Relaxed structures from a DFT study of Li on C's site in SiC (P63mc); 4H polytype, quasi-cubic (k) C site, Li relaxed off the site, like an interstitial beside a vacancy

They can include metastable forms, forms that only their symmetry keeps from distorting, and reference structures, such as a clean host or a free molecule. Many lattices were held, and may come from another functional.

A supercell with the defect (35 C, 1 Li and 36 Si atoms, charge +1), relaxed in r2SCAN:
72
Lattice="9.228 0 0 4.614 7.9917 0 0 0 10.0714" pbc="T T T"
Si 7.682 2.648 -0.001
Si 4.602 2.658 0
Si 6.134 5.329 -0.001
Si 13.578 7.84 0.014
Li 1.423 0.822 1.332
C 3.099 0.013 1.896
C 6.127 0.021 1.855
C 7.712 2.637 1.897
C 1.562 2.678 1.894
C 4.639 2.679 1.888
C 3.081 5.299 1.857
C 9.231 5.33 1.884
C 6.14 5.36 1.896
Si 12.344 7.128 2.281
Si 6.162 1.776 2.521
Si 4.619 4.45 2.521
Si 7.702 4.447 2.531
Si 10.774 4.459 2.525
Si 9.249 7.102 2.525
Si 3.143 1.814 2.571
Si 9.254 1.887 2.681
Si 6.259 7.073 2.68
C 12.366 7.14 4.289
C 3.091 1.785 4.442
C 6.165 1.788 4.407
C 4.631 4.445 4.407
C 7.701 4.446 4.413
C 10.781 4.452 4.41
C 9.247 7.11 4.409
C 9.244 1.818 4.504
C 6.197 7.096 4.503
Si 0.014 0.008 5.035
Si 6.189 0.005 4.988
Si 4.635 2.676 5.048
Si 9.24 5.334 5.038
Si 3.098 5.357 4.988
Si 3.112 0.01 5.079
Si 1.565 2.689 5.08
Si 7.682 2.686 5.067
Si 6.167 5.31 5.067
C 4.619 2.667 6.928
C 7.679 2.671 6.936
C 6.153 5.314 6.936
C 9.224 5.326 6.919
C 12.296 5.33 6.885
C 10.764 7.984 6.886
C 13.822 7.98 6.92
C 3.067 0.002 6.956
C 1.536 2.655 6.957
Si 4.613 0.889 7.539
Si 7.668 0.888 7.526
Si 3.077 3.551 7.539
Si 4.603 6.196 7.526
Si 10.764 6.215 7.532
Si 1.502 0.867 7.577
Si 6.148 3.549 7.578
Si 9.218 3.554 7.553
Si 7.687 6.206 7.553
C 4.578 0.889 9.43
C 7.608 0.899 9.398
C 3.058 3.522 9.43
C 9.205 3.552 9.446
C 4.583 6.139 9.398
C 7.678 6.197 9.446
C 10.753 6.208 9.433
C 1.446 0.836 9.506
C 6.144 3.547 9.475
Si 6.101 0.001 10.045
Si 10.737 2.687 10.033
Si 3.051 5.284 10.046
Si 7.695 7.956 10.034
Si 9.22 5.323 10.066

A supercell with the defect (127 C, 1 Li and 128 Si atoms, charge +1), relaxed in r2SCAN:
256
Lattice="12.304 0 0 6.152 10.6556 0 0 0 20.1428" pbc="T T T"
Si 10.758 2.645 -0.002
Si 4.606 2.659 -0.001
Si 9.22 5.323 0.001
Si 12.291 5.328 -0.002
Si 18.194 10.5 0.004
Li 1.43 0.828 1.326
C 3.101 0.014 1.899
C 6.155 0.005 1.884
C 9.2 0.018 1.853
C 10.796 2.626 1.901
C 1.563 2.681 1.9
C 4.641 2.679 1.89
C 7.703 2.669 1.885
C 3.082 5.328 1.885
C 6.163 5.336 1.885
C 9.232 5.331 1.89
C 12.306 5.324 1.89
C 4.614 7.957 1.852
C 7.671 8.037 1.9
C 10.763 7.996 1.89
C 13.84 7.99 1.881
Si 16.95 9.784 2.284
Si 6.175 1.782 2.524
Si 9.234 1.775 2.52
Si 7.697 4.444 2.521
Si 10.774 4.44 2.529
Si 4.629 4.457 2.524
Si 13.853 4.463 2.532
Si 6.153 7.109 2.52
Si 9.231 7.111 2.529
Si 12.307 7.106 2.522
Si 15.379 7.109 2.514
Si 10.791 9.766 2.532
Si 13.847 9.764 2.515
Si 3.147 1.818 2.572
Si 12.341 1.865 2.692
Si 7.786 9.755 2.69
C 16.987 9.808 4.294
C 3.098 1.79 4.442
C 6.17 1.785 4.415
C 9.247 1.792 4.409
C 7.703 4.448 4.413
C 10.778 4.45 4.418
C 4.63 4.452 4.415
C 13.863 4.458 4.42
C 6.174 7.113 4.409
C 9.241 7.111 4.418
C 12.318 7.113 4.413
C 15.4 7.123 4.403
C 10.791 9.778 4.42
C 13.868 9.776 4.403
C 12.327 1.826 4.515
C 7.742 9.764 4.513
Si 0.022 0.014 5.049
Si 6.18 0.009 5.042
Si 9.269 0.009 4.995
Si 7.705 2.673 5.042
Si 3.097 5.349 5.042
Si 6.167 5.337 5.042
Si 9.237 5.334 5.045
Si 12.316 5.339 5.046
Si 4.642 8.023 4.995
Si 10.781 7.998 5.046
Si 13.859 8.002 5.035
Si 3.123 0.014 5.085
Si 1.573 2.699 5.086
Si 4.642 2.681 5.056
Si 10.762 2.69 5.078
Si 7.709 7.976 5.077
C 0.011 0.006 6.931
C 6.168 0.006 6.924
C 9.253 0.002 6.896
C 4.63 2.673 6.935
C 7.703 2.671 6.925
C 10.769 2.675 6.948
C 3.089 5.339 6.925
C 6.164 5.335 6.925
C 9.237 5.333 6.929
C 12.314 5.334 6.928
C 4.628 8.012 6.896
C 7.701 7.99 6.947
C 10.776 7.998 6.928
C 13.853 7.998 6.919
C 3.098 0.011 6.952
C 1.559 2.678 6.953
Si 7.709 0.89 7.546
Si 4.625 6.231 7.547
Si 15.393 8.887 7.543
Si 1.55 0.895 7.569
Si 4.634 0.897 7.572
Si 10.774 0.891 7.561
Si 3.095 3.565 7.572
Si 6.165 3.559 7.563
Si 9.232 3.559 7.57
Si 12.312 3.561 7.57
Si 7.698 6.216 7.57
Si 10.774 6.22 7.562
Si 13.852 6.223 7.557
Si 6.159 8.885 7.56
Si 9.24 8.882 7.57
Si 12.316 8.884 7.557
C 7.697 0.887 9.442
C 4.618 6.222 9.442
C 13.845 6.217 9.448
C 6.154 8.88 9.45
C 12.307 8.881 9.448
C 15.384 8.881 9.439
C 1.541 0.889 9.456
C 4.621 0.891 9.458
C 10.768 0.889 9.45
C 3.083 3.556 9.458
C 6.156 3.554 9.452
C 9.229 3.554 9.456
C 12.307 3.554 9.456
C 7.693 6.215 9.456
C 10.768 6.217 9.452
C 9.232 8.88 9.456
Si 0.002 0.001 10.075
Si 3.081 0.002 10.078
Si 6.159 0.001 10.073
Si 9.232 0 10.07
Si 1.543 2.667 10.078
Si 4.62 2.667 10.08
Si 7.693 2.664 10.074
Si 10.768 2.665 10.076
Si 3.081 5.333 10.073
Si 6.154 5.33 10.074
Si 9.231 5.329 10.078
Si 12.308 5.331 10.076
Si 4.616 7.994 10.07
Si 7.692 7.993 10.076
Si 10.77 7.993 10.076
Si 13.846 7.994 10.068
C 3.074 0 11.963
C 1.537 2.662 11.963
C 4.612 2.663 11.965
C 7.687 2.662 11.959
C 10.764 2.663 11.961
C 3.074 5.327 11.96
C 6.149 5.326 11.959
C 9.227 5.327 11.961
C 12.303 5.327 11.961
C 7.688 7.991 11.961
C 10.765 7.991 11.961
C 13.84 7.991 11.955
C 16.915 7.99 11.956
C 12.302 10.654 11.96
C 15.377 10.653 11.956
C 18.454 10.654 11.96
Si 3.074 1.775 12.593
Si 6.151 1.775 12.59
Si 9.225 1.774 12.586
Si 12.302 1.775 12.589
Si 4.612 4.44 12.59
Si 7.688 4.439 12.588
Si 10.764 4.44 12.588
Si 13.84 4.437 12.591
Si 6.149 7.102 12.586
Si 9.227 7.102 12.588
Si 12.303 7.103 12.588
Si 15.376 7.102 12.585
Si 7.688 9.767 12.589
Si 10.763 9.767 12.591
Si 13.839 9.765 12.585
Si 16.915 9.766 12.585
C 3.069 1.772 14.49
C 6.146 1.773 14.484
C 9.221 1.773 14.479
C 12.297 1.771 14.483
C 4.609 4.437 14.484
C 7.685 4.437 14.482
C 10.76 4.439 14.481
C 13.834 4.432 14.487
C 6.145 7.1 14.479
C 9.224 7.099 14.48
C 12.297 7.1 14.481
C 15.369 7.097 14.477
C 7.682 9.764 14.483
C 10.755 9.766 14.487
C 13.831 9.762 14.477
C 16.908 9.762 14.478
Si 4.608 2.66 15.104
Si 7.684 2.661 15.102
Si 10.757 2.663 15.096
Si 13.832 2.653 15.11
Si 6.147 5.324 15.102
Si 9.221 5.324 15.104
Si 12.296 5.324 15.102
Si 15.37 5.321 15.1
Si 7.684 7.984 15.095
Si 10.758 7.987 15.102
Si 13.832 7.986 15.1
Si 16.905 7.983 15.093
Si 15.366 10.649 15.093
Si 18.444 10.649 15.097
Si 9.213 10.652 15.11
Si 12.293 10.651 15.1
C 13.823 2.644 17.011
C 4.602 2.657 16.995
C 7.679 2.66 16.992
C 10.752 2.662 16.982
C 6.144 5.32 16.992
C 9.217 5.321 16.997
C 12.291 5.321 16.992
C 15.363 5.314 16.989
C 7.682 7.98 16.981
C 10.754 7.984 16.992
C 13.826 7.982 16.99
C 16.895 7.974 16.977
C 9.201 10.649 17.011
C 12.283 10.648 16.989
C 15.354 10.645 16.978
C 18.427 10.638 16.988
Si 1.491 0.861 17.639
Si 4.596 0.882 17.616
Si 7.666 0.883 17.609
Si 10.731 0.884 17.589
Si 3.062 3.539 17.616
Si 6.141 3.545 17.621
Si 9.217 3.545 17.624
Si 12.284 3.546 17.614
Si 4.598 6.197 17.609
Si 7.679 6.209 17.623
Si 10.754 6.208 17.622
Si 13.828 6.206 17.618
Si 6.132 8.85 17.588
Si 9.213 8.864 17.613
Si 12.289 8.872 17.618
Si 15.362 8.869 17.609
C 4.591 0.883 19.516
C 7.645 0.887 19.501
C 10.681 0.896 19.464
C 3.061 3.533 19.516
C 6.14 3.544 19.519
C 9.221 3.544 19.528
C 12.279 3.55 19.514
C 4.592 6.176 19.5
C 7.681 6.212 19.527
C 10.754 6.208 19.52
C 13.828 6.204 19.516
C 6.118 8.798 19.461
C 9.214 8.857 19.514
C 12.287 8.872 19.516
C 15.362 8.868 19.507
C 1.452 0.838 19.573
Si 9.168 0.002 20.11
Si 7.68 2.659 20.139
Si 13.814 2.695 20.107
Si 6.143 5.32 20.139
Si 15.364 5.315 20.138
Si 4.586 7.938 20.11
Si 7.67 7.992 20.14
Si 10.759 7.98 20.141
Si 13.828 7.983 20.134
Si 9.24 10.616 20.106
Si 12.285 10.648 20.137

A supercell with the defect (35 C, 1 Li and 36 Si atoms, charge +1), relaxed in HSE06 with r2SCAN's correction to the forces for the k-mesh:
72
Lattice="9.2062 0 0 4.6031 7.9728 0 0 0 10.0483" pbc="T T T"
Si 4.588 2.649 0.002
Si 7.661 2.639 0.002
Si 6.116 5.314 0.002
Si 13.54 7.817 0.022
Li 1.43 0.825 1.33
C 3.091 0.013 1.894
C 6.11 0.018 1.853
C 7.697 2.625 1.896
C 1.559 2.669 1.893
C 4.629 2.672 1.886
C 3.071 5.283 1.854
C 9.208 5.316 1.882
C 6.123 5.352 1.895
Si 12.315 7.111 2.272
Si 6.151 1.772 2.517
Si 4.61 4.442 2.517
Si 7.685 4.437 2.527
Si 10.749 4.449 2.522
Si 9.227 7.086 2.521
Si 3.139 1.812 2.568
Si 9.24 1.877 2.678
Si 6.243 7.065 2.676
C 12.345 7.13 4.272
C 3.09 1.786 4.435
C 6.157 1.789 4.398
C 4.626 4.441 4.399
C 7.689 4.441 4.405
C 10.762 4.447 4.402
C 9.23 7.099 4.401
C 9.229 1.818 4.497
C 6.188 7.086 4.496
Si 0.017 0.011 5.026
Si 6.178 0.007 4.976
Si 4.627 2.673 5.038
Si 3.093 5.349 4.975
Si 9.22 5.324 5.028
Si 3.107 0.013 5.071
Si 1.564 2.686 5.072
Si 7.667 2.682 5.057
Si 6.155 5.3 5.057
C 3.059 0.002 6.945
C 1.532 2.647 6.946
C 4.609 2.66 6.914
C 7.661 2.664 6.922
C 6.139 5.301 6.923
C 9.203 5.313 6.906
C 12.268 5.317 6.869
C 10.739 7.964 6.87
C 13.789 7.96 6.907
Si 4.6 0.884 7.524
Si 7.647 0.883 7.511
Si 3.067 3.54 7.524
Si 9.194 3.543 7.538
Si 4.589 6.179 7.512
Si 7.667 6.189 7.538
Si 10.736 6.197 7.516
Si 1.494 0.861 7.565
Si 6.131 3.538 7.564
C 4.559 0.881 9.41
C 7.583 0.891 9.38
C 3.044 3.507 9.41
C 9.176 3.537 9.426
C 4.565 6.119 9.38
C 7.653 6.176 9.427
C 10.721 6.188 9.413
C 1.43 0.824 9.49
C 6.123 3.534 9.456
Si 10.708 2.677 10.012
Si 9.194 5.308 10.045
Si 12.246 5.268 10.025
Si 7.672 7.935 10.012
Si 10.685 7.971 10.025

A supercell with the defect (35 C, 1 Li and 36 Si atoms, charge +1), relaxed in PBEsol with r2SCAN's correction to the forces for the k-mesh:
72
Lattice="9.2371 0 0 4.6185 7.9995 0 0 0 10.0796" pbc="T T T"
Si 7.684 2.649 0
Si 4.601 2.658 0.002
Si 6.136 5.33 0.001
Si 13.591 7.849 0.017
Li 1.42 0.818 1.339
C 3.1 0.009 1.9
C 6.137 0.02 1.861
C 7.715 2.64 1.898
C 1.56 2.676 1.897
C 4.64 2.679 1.891
C 3.087 5.308 1.863
C 9.241 5.334 1.887
C 6.146 5.358 1.897
Si 12.372 7.146 2.291
Si 6.168 1.779 2.525
Si 4.626 4.454 2.526
Si 7.713 4.453 2.533
Si 10.787 4.466 2.53
Si 9.261 7.109 2.529
Si 3.145 1.815 2.577
Si 9.255 1.896 2.685
Si 6.269 7.068 2.685
C 12.386 7.153 4.29
C 3.1 1.791 4.449
C 6.177 1.796 4.413
C 4.642 4.455 4.413
C 7.716 4.456 4.417
C 10.799 4.462 4.415
C 9.263 7.123 4.414
C 9.259 1.826 4.511
C 6.21 7.108 4.512
Si 0.018 0.011 5.042
Si 6.2 0.007 4.992
Si 9.252 5.343 5.043
Si 3.105 5.368 4.992
Si 3.119 0.012 5.086
Si 1.57 2.696 5.088
Si 4.642 2.682 5.054
Si 7.691 2.692 5.073
Si 6.177 5.317 5.074
C 4.624 2.669 6.936
C 7.686 2.674 6.944
C 6.16 5.317 6.945
C 9.234 5.33 6.927
C 12.309 5.335 6.89
C 10.775 7.991 6.891
C 13.836 7.987 6.928
C 3.069 0.001 6.966
C 1.538 2.656 6.967
Si 4.616 0.887 7.548
Si 7.672 0.886 7.533
Si 3.078 3.553 7.548
Si 4.605 6.199 7.534
Si 10.773 6.218 7.54
Si 1.5 0.864 7.587
Si 6.151 3.549 7.588
Si 9.225 3.555 7.56
Si 7.693 6.209 7.561
C 4.574 0.884 9.44
C 7.607 0.896 9.407
C 3.054 3.52 9.44
C 4.582 6.139 9.408
C 10.757 6.21 9.443
C 1.435 0.828 9.516
C 6.142 3.545 9.485
C 9.206 3.55 9.455
C 7.679 6.196 9.455
Si 10.743 2.685 10.041
Si 7.696 7.961 10.043
Si 9.226 5.326 10.076
Si 12.287 5.289 10.058
Si 10.723 7.997 10.057
